First-principles data

| compound | space group | case | functional | remark | result |
|---|---|---|---|---|---|
| VLiN2 | I-42d, tetragonal | - | PET-MAD-S 1.6 (machine-learned potential) | - | average volume per atom 11.3 Å³/atom |
| CuBa2O2F | R-3m, rhombohedral | - | HSE06 | without LO-TO splitting | highest-frequency Γ mode without LO–TO splitting 635 cm^-1 |
| KTl2TaO4 | Cm | -0.5% biaxial strain in the (001) plane | PBEsol | - | lowest q = 0 optical phonon frequency ν_opt (minus sign if imaginary) 22.64 cm^-1; ε_∞ (isotropic average) 4.213; zero-frequency electronic refractive index (directional average) 2.053 |
| Rb2AgInBr4 | P2/m | - | LDA | - | electron effective mass m* 0.68 mₑ |
| CaPdN | P4/mmm | - | WC | - | density of states within about 0.2 eV of the Fermi energy 0.522 states/eV per atom; average Fermi velocity 4.862 10⁵ m/s |
| SnGaTi4N2 | P-6m2, hexagonal | - | rev-vdW-DF2 | - | density of states within about 0.2 eV of the Fermi energy 0.559 states/eV per atom |
| SrYAuSeTe2 | Cmcm | - | HLE16 | doubtful | electron effective mass m* 0.81 mₑ |
| Al4BNSb4 | R3m, rhombohedral | - | HSE06 | - | calculated VBM–CBM gap 0.00 eV |
| V2Ir3Sn | P4/mmm | - | LDA | doubtful: it includes the strain energy of another functional's geometry | E_f -0.27 eV/atom |
| InScLuF7 | Amm2, orthorhombic | - | optB88-vdW | - | calculated VBM–CBM gap 4.02 eV |
| AlGaBNAs2 | Cm, monoclinic | - | PET-MAD-S 1.6 (machine-learned potential) | - | average volume per atom 15.8 Å³/atom |
| β-AuTi3 | - | - | LDA | - | E_f -0.44 eV/atom |
| CaIn4Sb2 | C2/m | - | BLYP | doubtful: it includes the strain energy of another functional's geometry | E_f -0.10 eV/atom |
| Tl2HfZrS4Cl2 | Pm | - | BEEF-vdW | - | E_f -1.44 eV/atom |
| Si3C | P3m1, trigonal | at 15 GPa | Tersoff (force field) | - | average volume per atom 12.9 Å³/atom |
| RhAsS | P2_13, cubic | - | r²SCAN | - | E_f -0.75 eV/atom |